Co2NiSi6 (P-3m1, no. 164), P = 4 GPa by SevenNet-0 (machine-learned potential) -> cell volume per atom 12.7 Å^3/atom